First-principles data

Calculations on an In atom (bonded to 5 O at 2.10 to 2.19 Å) in amorphous multicomponent oxide with In, Ga and Zn cations in a mole ratio of 3:2:1 (melt-quench model no. 2, without defects) with r2SCAN with semicore states (remark: such values missed their lab check, which had only other elements; a learned potential made the glass) yield a ¹¹⁵In C_Q of -205 MHz.

With HSE06 (relaxed in HSE06), we obtain for F occupying the oxygen site in a-InGaZnO₄ (O site, original bond lengths 1.96 Å (Zn), 2.03 Å (In), 2.08 Å (In), Fermi energy at the CBM, relative to ½F₂ and ½O₂) (remark: a learned potential made the glass; not checked against measurements; one site in one model; the ion has left its site, so it's more like an interstitial near a neutral vacancy; includes a lasting rearrangement of the glass) a formation energy at charge -1 of -0.66 eV.

With HSE06 on r2SCAN+rVV10 geometries, we obtain for wurtzite Al0.83Sc0.17N with Lu on 12.5% of the cation sites (stress-free, one quasi-random Al34Sc8Lu6N48 cell, uniform polarization reversal through the layered hexagonal structure) (remark: not checked against measurements) a ferroelectric switching energy barrier of 125.8 meV per formula unit.

Calculations on WC-type ruthenium carbide with optB88-vdW//rev-vdW-DF2 (remark: not checked against measurements; has imaginary modes) yield a ΔHf of 0.62 eV atom⁻¹.

With r2SCAN+rVV10//rev-vdW-DF2, we obtain for Cu(OAc)(s) → Cu(OAc)(g) (chain polymer in P21/m, Z(primitive) = 4) (remark: the same calculation in rev-vdW-DF2 missed its lab check on differences between like compounds; a free molecule has an imaginary mode) a sublimation energy excluding zero-point and thermal contributions of 301.7 kJ/mol and a molar sublimation enthalpy Δ_subH_m(298 K) of 294.2 kJ/mol.

Calculations on SiH₂Cl₂ adsorbed on the CH₂CHCH₂-precovered Si-terminated CoSi₂(111) surface (6.3 CH₂CHCH₂/nm²) (cell cross-section 1.12 nm^2) with rev-vdW-DF2 (remark: the surface itself rearranges; the search may have missed a lower arrangement of the layer) yield a net QTAIM charge on the adsorbate of -0.01 e, a ΔΦ (after minus before adsorption) of 0.17 eV and a highest-frequency harmonic mode of the adsorbate of 2252 cm-1.

Calculations on an unsupported nanowire of diameter 0.81 nm with its axis along [100], made of tetragonal niobium arsenide in I4₁md, No. 109 (10 atoms per unit cell, composition Nb₅As₅, T = 300 K, transport along the wire axis, projected onto atomic spheres) with r2SCAN meta-GGA (remark: very sensitive to the Fermi level) yield a fraction of the ballistic conductance carried by undercoordinated atoms of 86.0 %.

With DD-RSH-CAM, we obtain for a S atom occupying a Se lattice site in α-arsenic selenide (4e site, 2-fold As coordination, ⟨d⟩ = 2.41 Å) (remark: this charge state isn't settled) a shortest S–As separation, defect charge -1 of 2.23 Å, a S off-site displacement, q = -1 of 0.21 Å, a shortest S–As separation, defect charge -2 of 2.19 Å and a S off-site displacement, q = -2 of 0.33 Å.

Calculations on V_O near the interfaces of a HfO₂/SiO₂ bilayer on Si(110) (4.8 Å into the amorphous HfO2 from interface 2, the first interface of SiO2 with HfO2, at a site bonded to 3 Hf, Fermi level at the VBM of Si, against O2 molecules) with HISS (remark: one site in one model; not converged with the cell's size; a lower structure may be missing; not checked against measurements) yield a formation energy of the defect with charge q = +2 of 4.38 eV.

With r2SCAN meta-GGA, we obtain for Mn on a lattice site in hexagonal titanium in P6₃/mmc, No. 194 a Mn site moment, m(Mn) of 3.61 μB, an Ω_rel of -2.5 Å3 and a minimum Mn-Ti distance of 2.85 Å.

With scalar-relativistic ωB97M-V, we obtain for an isolated pair of neutral P and Br atoms (lowest electronic state found, relative to the separate atoms) (remark: not checked against measurements) an E_int at R = 0.5 Å of 1069.5 eV, an E_int at R = 0.6 Å of 598.7 eV, an E_int at R = 0.7 Å of 354.5 eV, an E_int at R = 0.8 Å of 224.5 eV, an E_int at R = 0.9 Å of 148.7 eV and an E_int at R = 1 Å of 99.91 eV.

With LAK + Landauer transport, we obtain for TiSi₂ (C54) (123) twin boundary (axes labelled so that a < b < c) (remark: the same calculation in r2SCAN missed its lab check on pure metals' clean boundaries; a lower structure may exist) an ASR (area-specific resistance) of 2.04 fΩ m², an average reflection probability R of 55.9 % and a G/A (Landauer) of 0.2738 ×10¹⁵ S/m².

Calculations on B1 MgO with 4 substitutional Be on the Mg sublattice per 16-formula-unit supercell (single SQS, (001) film under -2% biaxial strain, space group P1, pseudocubic axes a ≤ b) with r2SCAN+rVV10 (remark: this method missed its lab check; r2SCAN+rVV10 missed a lab check of how strain shifts anatase's soft mode) yield an ω_soft (E ∥ a) of 410 cm-1, a frequency of the b-polarised soft phonon of 410 cm-1, a soft-mode frequency (E ∥ c) of 259 cm-1, a soft-mode dielectric strength normalised to the sum over all polar phonons (E ∥ a) of 0.12, a fraction of the b-axis ionic permittivity due to the soft mode of 0.11 and a soft-mode dielectric strength normalised to the sum over all polar phonons (E ∥ c) of 0.09.

With r2SCAN+rVV10//rev-vdW-DF2, we obtain for AlH2(iPr-amd) adsorbed on Al/Co-terminated CoAl(110) (iPr-amd: N,N'-diisopropylacetamidinate) (remark: the same calculation in rev-vdW-DF2 missed its lab check; the slab's lower magnetic state isn't used) an adsorbate binding energy (negative = attractive) of -4.45 eV and an E_form using solid Al and CH₄, NH₃ and H₂ gases as references of 2.72 eV.

Calculations on an adatom of Y on free-standing monolayer 2H-WS2 with HSE06 hybrid DFT (remark: the same atoms are lower as another defect; not checked against measurements) yield a formation energy in the 0 charge state from hcp Y of 2.59 eV.

Calculations on HfCl4 adsorbed on a full inhibitor layer of methanesulfonic acid (bound by MeSO3H + OH* → CH3SO3* + H2O; 4.2 per nm²), less one molecule per cell, on amorphous HfO₂ surface with an OH density of 6.7 nm⁻² (simulation cell cross-section 1.19 nm²) with HSE06-D3(BJ)//r2SCAN+rVV10 (remark: not checked against measurements; includes a rearrangement of the surface; one patch of a glass that a learned potential made; the reference layer relaxed to a lower form) yield a non-dissociative adsorption energy (negative if bound) of -1.33 eV.

With r2SCAN meta-GGA, we obtain for an In atom (bonded to 5 O; 3.06 Å from the defect) at interstitial H (charge +1; as a hydroxyl; nearest metals Ga at 2.4 Å, Ga at 2.5 Å, Ga at 2.6 Å, Ga at 2.6 Å and In at 2.7 Å) in amorphous In-Ga-Zn oxide (In:Ga:Zn = 1:4:1) (remark: not checked against measurements; a learned potential made the glass; without the cell's charged background, about 0.2 eV higher per unit of positive charge; with the core hole its sign may differ) an In 1s binding energy shift in the initial-state approximation, relative to the In mean in the pristine film of -0.18 eV and a ΔEB(In 1s, initial state) with respect to the same site in the defect-free cell of 0.20 eV.

With GGA-PBEsol, we obtain for a (110)-oriented TiO₂/GeO₂ superlattice in the rutile structure (2 and 1 cation planes in turn, stress-free, space group Cmmm, the ideal rutile cell's axes a ≤ b) (remark: the same calculation in PBEsol on the r2SCAN+rVV10 structure missed its lab check) a high-frequency dielectric constant along a of 6.21, a clamped-ion permittivity along the b axis of 6.21 and an ε^∞_cc of 7.51.

With r2SCAN+rVV10, we obtain for one NH3 molecule in amorphous Si-O-C network in which 9% of the atoms are C and none are H (model stoichiometry Si₄₂C₁₀O₆₄) (single-cell bottleneck in a ring containing 9 silicon and 9 oxygen atoms, center-to-nearest-atom distance 2.39 Å in the pristine glass, closest approach 2.17 Å between H and O) (remark: not checked against measurements; the glass is a bond-switching model; for the intact gas, which may also react with the glass) a bottleneck energy of the easiest permeation path through the glass, relative to the permeant in vacuum of -0.04 eV, an Ea for diffusion (highest transition state on the easiest route through the glass vs. the most stable site) of 1.07 eV and a ZPE-corrected minus uncorrected permeation barrier of 0.11 eV.

Calculations on a Zn atom (bonded to 4 O at 1.99 to 2.05 Å) in amorphous InZnO_x (In/Zn = 1/1) (melt-quench model no. 3, without defects) with r2SCAN meta-GGA (remark: such values missed their lab check; a learned potential made the glass; the sign means little, as η is near 1) yield a QCC C_Q for Zn-67 of 21.0 MHz and an asymmetry parameter of the nuclear quadrupole interaction of 0.93.

With r2SCAN+rVV10 on rescaled rev-vdW-DF2 geometries, we obtain for Ag substituting for one Sc atom at a depth of 0.2 Å in Al/Sc-terminated Al₃Sc(111) (remark: the same calculation in rev-vdW-DF2 missed its lab check on pure metals) an energy to replace one scandium atom with silver using the elemental solids as reservoirs of 1.96 eV and an E_seg (vs. equivalent site 4.9 Å deep, negative when this site is preferred) of -1.01 eV.

With PBEsol (partly with r2SCAN force constants) + T-matrix and Boltzmann transport, we obtain for a Cu atom occupying an Al lattice site in zinc-blende aluminum phosphide in F-43m, No. 216 (q = -2, defect density 1×10²⁰ cm⁻³, without phonon-carrier scattering) (remark: the same calculation in r2SCAN missed its lab check on dopants that give free carriers; the defect's scattering is probably a little low) a mean phonon-defect scattering rate τ⁻¹ at a frequency of 1 THz of 0.15 ns⁻¹, a mean phonon-defect scattering rate τ⁻¹ at a frequency of 1.5 THz of 1.2 ns⁻¹, a mean phonon-defect scattering rate τ⁻¹ at a frequency of 2 THz of 9.5 ns⁻¹, a mean phonon-defect scattering rate τ⁻¹ at a frequency of 3 THz of 120 ns⁻¹, a mean phonon-defect scattering rate τ⁻¹ at a frequency of 4 THz of 68 ns⁻¹ and a mean phonon-defect scattering rate τ⁻¹ at a frequency of 6 THz of 64 ns⁻¹.

Calculations on a Ga atom (neighbours O at 1.85, 1.86 and 1.87 Å; nearest metal Zn at 2.74 Å; 2.48 Å from the defect) with the most spin in its sphere at an O vacancy holding one H (charge 0; as H on metal; the missing O was bonded to 3 Ga; nearest metals Ga at 1.9 Å, Ga at 1.9 Å, Ga at 2.5 Å, Ga at 3.3 Å and Ga at 3.3 Å) in amorphous multicomponent oxide with In, Ga and Zn cations in a mole ratio of 1:3:2 with LAK on r2SCAN geometries (remark: not checked against measurements; a learned potential made the glass; the isotropic part lacks core polarization; this form is never the stable one in HSE06) yield an isotropic ⁶⁹Ga hyperfine interaction A_iso of 1759 MHz, a ⁶⁹Ga principal hyperfine coupling (smallest in magnitude) of 1687 MHz, an intermediate-magnitude ⁶⁹Ga A-tensor principal component of 1691 MHz and a ⁶⁹Ga hyperfine tensor eigenvalue of greatest magnitude of 1899 MHz.

Calculations on the recoil ejection of TiO from the surface of initially bare TiN(100), then modified (N replaced by 2 O: 2.8 per nm²) (kick along the outward normal to the group TiO as a whole, which has 3 Ti-N and 2 Ti-O bonds to the surface and whose Ti lies 1.64 Å below the highest atom, 0.71 nm² cell at 0 K) with r2SCAN molecular dynamics (remark: not checked against measurements; the threshold for a recoil of one of its atoms alone could be quite different) yield a critical recoil energy of 6.66 eV and a recoil-threshold to frozen-atom-removal energy ratio of 0.96.

With r2SCAN-D4//ωB97X-D3(BJ), we obtain for the gas-phase ion-pair formation e⁻ + GaMeBr2 → GaBr2⁻ + CH3⁺ + e⁻ (remark: not checked against measurements) a reaction threshold energy from thermochemistry at 0 K of 10.02 eV.

Calculations on gaseous CoBr2 with PBE0-D3(BJ) yield a dipole moment of 0.00 D, a HOMO energy level of -8.58 eV, a calculated HOMO/LUMO gap, ΔEH-L of 4.79 eV, a zero point energy of 4.5 kJ/mol, a S°_298 of 307 J/(mol K) and an ω of the strongest IR band (harmonic) of 411 cm-1.

Calculations on a B atom (in C2H6B; bonded to 2 C, and to Si of the surface) of reacted BMe3 (split into C2H6B (on Si) and CH3 (on Si)) on clean Si(100)-p(2×2) with buckled dimers (adsorbate coverage of 0.85 per nm²) with r2SCAN ΔSCF on r2SCAN+rVV10 geometries (remark: its lab check passed, but had no case like this; other products may be lower; less sure, as electrons probably drifted into a level that the hole pulls down) yield a B 1s core-electron binding energy (CEBE) from the adsorbate-free substrate's vacuum level on a scale anchored to one measured line of 194.29 eV.

With RPBE on rescaled rev-vdW-DF2 geometries, we obtain for one molybdenum atom incorporated in delta-phase Ni₂Si at the silicon lattice site 3.5 Å below the (100) surface terminated by nickel (cell edges b₀ < a₀ < c₀) (remark: the same calculation in rev-vdW-DF2 missed its lab check on pure metals; the clean slab may be magnetic; metastable, as a structure with a displaced host atom lies lower) an energy to replace one silicon atom with molybdenum using the elemental solids as reservoirs of 2.66 eV.

Calculations on oxygen vacancy (V_O) close to the interface between amorphous HfO₂ and amorphous InGa₃Zn₂O₈ (0.7 Å deep in the a-InGa₃Zn₂O₈ layer measured from interface 1, bonded to 1 Ga, 1 Hf and 1 Zn) with r2SCAN meta-GGA (remark: one site in one model; a nearby site is lower; a lower state of another sort isn't counted; includes a wider rearrangement of the stack; not converged with the cell's size; a lower structure may be missing; the same calculation in HSE06 missed its lab check) yield an effective electron correlation energy, U_eff, of the defect in charge state +1 of -1.32 eV.

With transition-state theory on ωB97M-V//r2SCAN+rVV10, we obtain for the reaction [C4H7O2]* + Hf(NMe2)4 → NMe2* + [C4H7O2]Hf(NMe2)3 (Hf(NMe2)4 = tetrakis(dimethylamido)hafnium) at a full inhibitor layer of butanoic acid (bound by nPrCOOH + OH* → C4H7O2* + H2O; 3.4 per nm²), less one molecule per cell, on amorphous SiO₂ surface with an OH density of 4.1 nm⁻² (lateral cell area 1.45 nm², under 10 Pa of gas) (remark: not checked against measurements; a higher saddle may lie on the way; an unconfirmed saddle; one patch of a glass that a learned potential made; the slab has a lower form; with estimated vibrations) a log10 of the rate constant from the adsorbed state in s⁻¹ at 250 °C of 2.2.

With r2SCAN+rVV10, we obtain for O₂ on a (2×2)-O overlayer at fcc hollows on Ir(111), θ_O = 1/4 ML (associative (non-dissociative) adsorption at 0.98 nm⁻²) (remark: not checked against measurements) an electronic adsorption energy ΔE_ads, exothermic negative of -1.24 eV.

With DD-PBE0 on HSE06 geometries, we obtain for a W atom occupying a Si lattice site in 4H-silicon carbide (4H polytype, charge +1, spin 1/2, on the quasi-cubic site of Si, about Cs symmetry, nucleus: W with 4 C at 1.98 to 2.01 Å, part of the defect and with the most spin) (remark: transition-metal guests' couplings missed their lab check; the orbital term is left out, and may be large; the isotropic part lacks core polarization) an anisotropic ¹⁸³W hyperfine coupling constant b (A∥ = a + 2b) of 24.7 MHz.